Relaxed structures from a DFT study of an N vacancy near the interface of Si3N4 on the polar faces of GaN

They can include metastable forms and reference structures, such as a clean host or a free molecule. Learned potentials proposed many of the starting structures, and made any amorphous part.

A periodic cell (Ga150H42N291Si100, charge -2, net moment 1 μB), relaxed in HSE06:
583
Lattice="11.0371 11.4701 0 -11.9201 11.4701 0 -0.2932 -0.2245 23.9293" pbc="T T T"
H -4.121 10.263 0.04
H 7.33 10.383 0.006
N 9.635 12.733 0.239
N -1.694 12.69 0.447
N 0.086 6.572 0.54
N -0.371 18.137 0.546
Ga 0.464 1.672 0.607
N -2.257 4.366 0.637
N -2.655 15.894 0.687
N 5.68 16.492 0.74
N 2.208 8.845 0.837
N -0.895 9.598 0.802
N -7.116 11.119 0.815
N 4.315 11.086 0.771
N -4.802 13.441 0.84
N 6.55 13.444 0.809
N 3.422 14.194 0.821
N 0.368 15.053 0.839
N -5.649 16.493 0.79
N -1.321 21.17 0.785
N 3.175 5.809 0.906
N -3.13 7.346 0.937
N -6.171 8.106 0.925
N 5.335 8.109 0.908
N -10.111 11.914 0.872
N 1.283 11.891 0.872
N 2.646 17.271 0.9
N -3.537 18.875 0.937
N 1.775 20.358 0.857
N -4.001 10.398 1.03
N 7.459 10.441 1.001
N -7.813 14.2 0.983
Ga 8.311 13.968 1.184
Ga -0.36 4.635 1.306
Ga -2.185 10.954 1.329
Ga 9.267 11.034 1.283
Ga -3.071 13.975 1.269
Ga -3.606 5.541 1.423
Ga 4.867 6.29 1.431
Ga 1.831 7.006 1.352
Ga -1.283 7.774 1.351
Ga -10.576 10.224 1.427
Ga 0.882 10.166 1.395
Ga 6.099 11.754 1.432
Ga 2.972 12.382 1.447
Ga 0.018 13.157 1.355
Ga 5.272 14.679 1.371
Ga -0.902 16.376 1.421
Ga 4.347 17.758 1.431
Ga 1.382 18.531 1.371
Ga -1.721 19.367 1.357
Ga 2.721 4.083 1.479
Ga 3.954 9.335 1.497
Ga -7.509 9.37 1.512
Ga -5.319 11.752 1.452
Ga -8.445 12.43 1.495
Ga -6.033 14.682 1.496
Ga 2.185 15.568 1.461
Ga -3.957 17.08 1.482
Ga -4.427 8.61 1.577
Ga 7.062 8.655 1.555
N -2.653 2.503 3.228
N 0.412 1.758 3.333
N -0.452 4.809 3.286
N 1.739 7.087 3.346
N -1.327 7.833 3.315
N -2.207 10.938 3.312
N 9.261 10.964 3.27
N -0.04 13.22 3.339
N -3.052 13.988 3.294
N -0.9 16.323 3.345
N -1.761 19.348 3.319
N 2.634 4.013 3.413
N -3.564 5.542 3.353
N -6.626 6.332 3.402
N 4.885 6.329 3.404
N -7.522 9.381 3.432
N 3.947 9.367 3.418
N -10.614 10.146 3.38
N 0.854 10.12 3.371
N -5.329 11.676 3.416
N 6.119 11.671 3.391
N -8.385 12.435 3.439
N 3.07 12.426 3.403
N 5.242 14.744 3.352
N -6.163 14.756 3.439
N 2.168 15.482 3.408
N -3.97 17.047 3.402
N 1.292 18.582 3.362
N -4.429 8.613 3.481
N 7.053 8.636 3.464
Ga -1.306 1.274 3.937
Ga -2.208 4.259 3.929
Ga 6.611 13.478 3.921
Ga 0.847 3.483 3.962
Ga 3.078 5.816 3.974
Ga -0.008 6.564 3.981
Ga -3.083 7.32 4.007
Ga -9.313 8.885 4.03
Ga 2.159 8.853 4.02
Ga -0.906 9.63 3.977
Ga -3.974 10.428 4.016
Ga 7.503 10.457 3.993
Ga 1.281 11.921 3.979
Ga -10.215 11.978 3.956
Ga -1.773 12.706 4.003
Ga -4.832 13.466 3.99
Ga -7.949 14.222 4.032
Ga 3.5 14.213 4.018
Ga 0.405 14.988 3.997
Ga -2.649 15.752 3.998
Ga 5.702 16.503 4.006
Ga 2.619 17.289 3.978
Ga -0.45 18.095 4.021
Ga -3.514 18.838 4.024
Ga -1.347 21.157 3.97
Ga -6.208 8.094 4.067
Ga 5.28 8.102 4.06
Ga -7.084 11.173 4.071
Ga 4.379 11.163 4.051
Ga -5.743 16.529 4.052
N -1.36 1.232 5.94
N -2.231 4.277 5.904
N 3.061 5.813 5.947
N -0.034 6.578 5.946
N -0.921 9.642 5.941
N 6.591 13.463 5.91
N 2.608 17.281 5.949
N -1.362 21.133 5.933
N 0.852 3.524 5.951
N -5.333 5.036 5.955
N -3.105 7.34 5.955
N -6.22 8.101 6.002
N 5.261 8.105 5.997
N -9.316 8.883 5.979
N 2.159 8.873 5.972
N -3.989 10.414 5.971
N 7.485 10.425 5.951
N -7.094 11.166 6.015
N 4.37 11.162 5.997
N -10.192 11.936 5.964
N 1.275 11.927 5.959
N -1.792 12.692 5.969
N -4.868 13.456 5.959
N -7.973 14.225 5.988
N 3.488 14.216 5.974
N 0.397 14.984 5.956
N -2.669 15.751 5.95
N -5.761 16.517 5.99
N -0.478 18.063 5.969
N -3.542 18.828 5.966
Ga -3.56 5.546 6.55
Ga 0.409 1.742 6.592
Ga -2.686 2.496 6.558
Ga 2.608 4.03 6.594
Ga -0.467 4.784 6.572
Ga -6.664 6.302 6.593
Ga 4.814 6.309 6.604
Ga 1.737 7.08 6.586
Ga -1.343 7.867 6.593
Ga -4.44 8.622 6.578
Ga 7.035 8.64 6.575
Ga -7.552 9.379 6.616
Ga 3.92 9.374 6.609
Ga 0.836 10.148 6.616
Ga -10.638 10.17 6.61
Ga -2.229 10.907 6.618
Ga 9.245 10.932 6.597
Ga -5.323 11.678 6.614
Ga 6.147 11.689 6.583
Ga -8.443 12.445 6.617
Ga 3.033 12.438 6.613
Ga -0.028 13.203 6.624
Ga -3.117 13.965 6.6
Ga -6.207 14.72 6.599
Ga 5.263 14.716 6.577
Ga 2.166 15.498 6.593
Ga -0.905 16.267 6.595
Ga -3.995 17.036 6.576
Ga 1.302 18.564 6.592
Ga -1.784 19.366 6.6
N -2.708 2.5 8.524
N -0.474 4.792 8.536
N -3.582 5.565 8.493
N -6.673 6.29 8.543
N 1.727 7.085 8.536
N -4.462 8.627 8.526
N 7.01 8.631 8.522
N 5.241 14.709 8.533
N -0.909 16.263 8.547
N -4.019 17.039 8.513
N 1.292 18.561 8.534
N 0.403 1.734 8.584
N 2.596 4.022 8.561
N 4.802 6.289 8.554
N -1.355 7.901 8.55
N -7.567 9.361 8.556
N 3.904 9.355 8.551
N 0.829 10.145 8.592
N -10.647 10.152 8.586
N -2.247 10.905 8.582
N 9.227 10.913 8.565
N -5.35 11.664 8.576
N 6.12 11.667 8.551
N -8.452 12.442 8.58
N 3.02 12.437 8.572
N -0.035 13.198 8.598
N -3.14 13.966 8.553
N -6.231 14.708 8.554
N 2.153 15.491 8.554
N -1.795 19.38 8.551
Ga -2.259 4.3 9.119
Ga -5.334 5.017 9.149
Ga -0.044 6.596 9.142
Ga -3.129 7.35 9.123
Ga -6.227 8.083 9.139
Ga 5.246 8.083 9.14
Ga -2.696 15.771 9.133
Ga -0.48 18.076 9.135
Ga -3.571 18.831 9.12
Ga -1.377 1.234 9.178
Ga 0.846 3.517 9.23
Ga 3.023 5.8 9.204
Ga -9.331 8.865 9.213
Ga 2.144 8.854 9.221
Ga -4.019 10.394 9.202
Ga 7.456 10.403 9.182
Ga -7.143 11.145 9.181
Ga 4.334 11.141 9.169
Ga -1.815 12.694 9.201
Ga -4.91 13.449 9.2
Ga 6.566 13.451 9.176
Ga -8.006 14.225 9.219
Ga 3.473 14.221 9.207
Ga 0.411 14.985 9.238
Ga -5.776 16.489 9.16
Ga 2.588 17.273 9.193
Ga -0.918 9.671 9.29
Ga -10.2 11.921 9.265
Ga 1.282 11.908 9.276
Ga -1.36 21.158 9.276
N -2.28 4.338 11.046
N -3.135 7.373 11.042
N -3.578 18.844 11.033
N -1.416 1.242 11.124
N -5.335 4.981 11.103
N -0.069 6.63 11.066
N -6.229 8.045 11.075
N 5.24 8.037 11.077
N -7.194 11.091 11.118
N 4.28 11.084 11.106
N -1.851 12.705 11.142
N 6.551 13.428 11.147
N -2.716 15.802 11.056
N -5.776 16.448 11.112
N 2.566 17.274 11.138
N -0.503 18.102 11.053
N 0.826 3.529 11.234
N 2.998 5.8 11.155
N -9.332 8.833 11.167
N 2.14 8.823 11.182
N -4.049 10.39 11.175
N 7.426 10.39 11.155
N -10.201 11.899 11.245
N -4.924 13.428 11.17
N -8.021 14.228 11.178
N 3.459 14.225 11.163
N 0.393 14.995 11.232
N -0.926 9.733 11.33
N 1.279 11.889 11.254
N -1.368 21.213 11.31
Ga -0.954 16.333 11.648
Ga -2.706 2.562 11.687
Ga -0.524 4.862 11.661
Ga -3.607 5.617 11.718
Ga -6.678 6.249 11.701
Ga 4.794 6.237 11.709
Ga -4.481 8.579 11.717
Ga 6.991 8.58 11.699
Ga -7.549 9.278 11.742
Ga 3.925 9.272 11.746
Ga -5.445 11.625 11.738
Ga 6.033 11.626 11.716
Ga -3.141 14.026 11.704
Ga -4.045 17.086 11.71
Ga -1.833 19.367 11.724
Ga 0.354 1.709 11.834
Ga 1.659 7.044 11.832
Ga -1.396 7.889 11.757
Ga -0.079 13.176 11.843
Ga -6.253 14.683 11.788
Ga 5.227 14.685 11.773
Ga 1.232 18.524 11.805
Ga 2.598 4.047 11.93
Ga -2.351 10.995 11.877
Ga 9.123 11.001 11.856
Ga -8.434 12.43 11.861
Ga 3.05 12.428 11.851
Ga 2.167 15.522 11.915
Ga -10.55 10.109 11.991
Ga 0.928 10.1 12.012
H 0.213 1.512 13.378
H -8.209 12.574 13.444
H 3.282 12.582 13.434
H -0.212 12.973 13.385
N -2.556 2.944 13.539
N 5.644 11.481 13.547
N -0.713 5.187 13.597
N -3.42 5.758 13.638
N -6.475 6.096 13.595
N 4.991 6.064 13.607
N 6.95 8.247 13.58
N -4.518 8.269 13.607
N -5.831 11.48 13.573
N -2.978 14.404 13.555
N -1.132 16.657 13.576
N -3.848 17.221 13.625
N -1.955 19.272 13.616
N -1.522 7.804 13.655
N -7.441 8.677 13.727
N 4.025 8.653 13.735
N 0.93 18.614 13.719
N 2.919 4.258 13.816
N 1.35 7.12 13.757
N 2.495 15.753 13.788
N -9.923 9.83 13.928
N 8.554 11.462 13.926
N -6.368 14.587 13.895
N 5.121 14.599 13.867
H -0.046 4.526 14.023
N 1.543 9.804 13.962
N -2.916 11.46 13.954
H -0.465 15.997 14.004
Si -2.351 4.558 14.088
H -7.234 9.608 14.116
H 4.234 9.581 14.129
H -5.403 14.848 14.124
H 6.089 14.85 14.092
Si -2.77 16.027 14.074
Si -3.549 18.864 14.136
Si -3.116 7.396 14.178
Si -6.013 7.606 14.199
Si 5.461 7.58 14.184
Si -0.684 18.299 14.246
Si -0.267 6.819 14.3
Si -7.403 16.094 14.382
Si 4.094 16.12 14.355
H 0.421 2.651 14.463
Si 2.348 8.32 14.486
H -2.176 10.966 14.505
H 9.3 10.97 14.472
H 0.016 14.099 14.457
Si 1.914 19.821 14.462
Si -4.538 11.172 14.648
Si 6.933 11.174 14.624
Si -6.329 12.802 14.614
Si 5.142 12.804 14.587
Si -3.093 13.176 14.727
Si 8.372 13.178 14.698
N 0.109 14.855 15.137
N 0.519 3.391 15.158
Si -10.595 10.597 15.229
Si 2.138 3.9 15.288
Si 0.865 10.57 15.265
N -4.672 12.841 15.308
N 6.799 12.838 15.283
Si 1.725 15.381 15.262
N 1.06 12.244 15.532
N -10.416 12.269 15.524
N -1.268 22.103 15.609
N -0.841 10.626 15.672
N -2.714 15.777 15.737
N -2.308 4.293 15.754
N 2.917 14.204 15.82
N -3.497 19.304 15.836
N -1.399 1.822 15.883
N 5.649 7.625 15.887
N -5.844 7.655 15.909
N -3.077 7.802 15.893
N 6.552 10.159 15.918
N -7.29 11.942 15.926
N 4.189 11.929 15.892
N -1.82 13.292 15.913
N -8.604 14.2 15.879
N -0.475 6.737 16.05
N -4.915 10.168 15.953
N -0.867 18.238 15.985
N -8.723 8.074 16.139
N -7.271 16.281 16.115
N 4.233 16.314 16.08
Si -0.13 0.78 16.246
Si -0.89 3.442 16.183
N 2.767 8.01 16.165
Si -1.3 14.914 16.16
Si -0.56 12.241 16.3
Si -8.937 12.643 16.33
Si 2.564 12.65 16.279
H -2.513 5.054 16.388
N 1.898 5.248 16.409
Si 6.989 8.563 16.419
H -2.87 16.558 16.359
N 1.483 16.735 16.376
Si -4.494 8.568 16.472
Si -7.17 7.943 16.89
Si 4.338 7.907 16.892
N -10.239 10.015 16.866
N 1.225 9.961 16.889
Si -6.243 10.863 16.941
Si 5.225 10.855 16.915
Si -2.156 19.024 16.865
Si -1.778 7.487 16.973
Si -7.452 14.799 17.022
Si 4.077 14.82 16.968
H -5.564 13.524 17.116
H 5.973 13.54 17.092
Si 0.031 17.228 17.134
Si 3.383 5.376 17.225
Si 0.444 5.731 17.18
Si 2.97 16.873 17.203
Si -0.858 21.635 17.237
Si -0.428 10.136 17.288
N -7.291 9.59 17.521
N 4.193 9.559 17.499
N -0.427 4.183 17.629
Si 2.467 9.131 17.599
Si -9.018 9.178 17.605
N -0.849 15.673 17.597
N 5.227 13.841 17.719
N -6.304 13.814 17.757
H -5.149 17.464 17.805
N -0.203 0.27 17.942
N -1.256 8.867 17.946
N 2.134 12.821 17.924
N -1.675 20.362 17.88
H -4.734 5.861 17.993
N -0.614 11.731 18.004
N -9.38 12.814 17.988
N -2.562 17.868 18.048
N 4.025 6.681 18.095
N 6.992 8.717 18.128
N 3.5 18.219 18.087
N 3.419 3.986 18.234
N -2.193 6.343 18.186
N -4.462 8.759 18.179
N -5.143 11.578 18.21
N 6.297 11.569 18.174
N 3.014 15.465 18.157
H 1.566 12.091 18.326
H 8.353 13.651 18.29
H -9.98 12.093 18.36
N 0.09 18.261 18.544
N 0.537 6.732 18.605
H -3.174 13.595 18.691
Si -4.028 17.421 18.756
N -1.909 2.174 18.946
Si -4.161 10.348 18.9
Si 7.251 10.319 18.854
Si -3.664 5.826 19.004
Si -9.28 14.175 19.037
Si 2.299 14.183 18.953
Si -1.853 15.343 19.028
Si -1.426 3.863 19.071
N -2.253 13.66 19.114
Si -6.086 12.737 19.191
Si 5.343 12.761 19.182
N 2.08 8.824 19.332
N -9.451 8.909 19.343
Si 9.782 12.108 19.283
N -3.559 15.865 19.292
Si -1.399 17.959 19.336
Si -0.971 6.471 19.422
N 8.872 10.616 19.382
Si -1.564 12.124 19.426
N -3.065 4.333 19.549
N -2.537 10.66 19.508
Si -1.412 9.273 19.647
Si -1.887 20.749 19.576
Si 6.445 8.061 19.698
Si 4.246 6.233 19.813
Si -5.049 8.118 19.758
Si 3.691 17.804 19.833
Si 1.563 7.241 19.945
Si 1.048 18.804 19.922
N 4.491 11.309 19.974
N -7.048 11.442 20.003
N 3.599 13.716 19.992
N 0.966 14.514 20.014
N 1.304 2.99 20.135
N -0.529 4.936 20.109
N -6.481 16.356 20.143
N -0.988 16.434 20.051
N -8.097 13.791 20.19
N 4.702 16.536 20.17
N 1.976 17.401 20.24
N -4.445 18.282 20.212
N 2.54 5.836 20.254
N -4.046 6.883 20.328
N 4.845 7.86 20.274
N -6.685 8.001 20.263
N 6.566 9.675 20.296
N -4.886 9.766 20.34
N -2.069 19.224 20.271
N -1.615 7.762 20.352
N -5.49 13.928 20.364
N 6.011 13.891 20.411
Si -4.762 15.482 20.425
N 1.71 11.807 20.499
N -0.564 21.382 20.538
Si 1.116 4.64 20.65
N -0.047 9.89 20.561
Si -9.852 10.127 20.611
Si 1.697 10.061 20.57
Si 0.698 16.162 20.601
N -9.918 11.861 20.66
Si 4.587 14.969 20.68
Si 4.706 9.663 20.803
Si -6.76 9.778 20.817
Si 3.353 12.207 20.791
Si -6.963 14.835 20.779
Si -3.732 3.403 20.871
Si -8.254 12.241 20.904
N -0.751 0.892 20.954
H -0.973 22.191 21.019
H -0.407 10.69 21.093
N -0.919 12.403 21.131
Si 0.702 13.076 21.062
Si 0.816 1.587 21.163
Si -3.251 18.798 21.44
N 0.662 7.314 21.546
Si -2.83 7.377 21.502
H 0.096 8.158 21.498
H -0.389 19.734 21.525
N 0.197 18.902 21.559
N 3.066 9.829 21.694
N -8.399 9.976 21.701
Si 7.162 9.977 21.898
Si -4.249 10.11 21.927
N -2.425 2.908 21.969
N 7.757 11.614 22.077
N -4.432 15.761 22.143
N -4.294 4.482 22.198
N -3.539 11.76 22.174
N 8.133 8.658 22.312
N -3.305 8.766 22.349
H 6.935 12.159 22.346
Si 9.099 12.737 22.282
N 0.34 16.323 22.318
N 0.866 4.811 22.353
N -1.953 6.008 22.383
N 5.452 10.025 22.406
N -5.985 10.195 22.411
N 4.072 15.082 22.363
N -2.339 17.504 22.358
H -4.324 12.314 22.53
N 3.631 12.384 22.468
Si -2.082 12.719 22.511
N -1.74 14.492 22.533
N -7.113 15.136 22.458
H 5.714 6.174 22.581
N -7.894 12.491 22.563
N 1.249 13.761 22.551
Si -0.59 17.735 22.648
H -6.295 6.215 22.652
Si -0.164 6.159 22.67
N 0.607 2.104 22.756
Si -2.699 4.438 22.843
Si -2.858 15.865 22.832
Si 4.009 10.785 22.945
Si 5.203 16.302 22.887
Si -7.441 10.892 22.994
Si 3.022 13.878 23.023
Si -0.019 14.835 23.044
Si -5.927 16.244 22.965
Si 1.508 3.469 23.193
Si -8.225 14.067 23.187
H 1.97 8.631 23.746
H -1.26 9.365 23.713
H -1.643 20.921 23.695
H -6.426 7.926 23.837
H 5.077 7.951 23.82
H -9.504 8.683 23.766
H -3.477 7.302 23.862
H -3.889 18.811 23.855
